Calculated properties

The vacancy-silicon pair (VLa–SiAl) in rhombohedral lanthanum aluminate (lowest-energy configuration for each charge state) was studied in HSEsol (remark: rough, as the host's stress is far from linear; its two charges lie on unlike sites or axes; not checked against measurements), where its pressure coefficient of the transition level's height above the valence band (-1/-2) equals -3 meV/GPa and its pressure coefficient of the transition level's depth below the conduction band (-1/-2) equals -8 meV/GPa.